First-principles data

WReSTe₃ (P3m1) | DFT (PBE) | calculated band gap Eg 0.00 eV
SnGeTi₂O₈ (P3) | GLLB-SC | calculated band gap Eg 6.48 eV
Fe₂PtPd₃Ni₂ (Amm2) | vdW-DF2 | calculated band gap Eg 0.00 eV
Y₃Sc₂AlN₆ (P3m1), -3% (0001) biaxial strain | DFT (PBEsol) (remark: doubtful: the gap is so narrow that the bands may be crossed or inverted) | calculated band gap Eg 0.06 eV
Na₂TaNbO₆ (R3) | HSE06 hybrid DFT | calculated band gap Eg 4.09 eV
ordered CdSe₀.₂₅Te₀.₇₅ (P3m1), -2% (0001) biaxial strain | HSE06@PBE | calculated band gap Eg 0.97 eV
PtNi₃Si₄ (Pm), at 7.5 gigapascals | DFT-LDA | calculated band gap Eg 0.00 eV
TiCrC2 (R-3m), -1.6% biaxial strain in the (0001) plane | DFT (PBE) | calculated band gap Eg 0.00 eV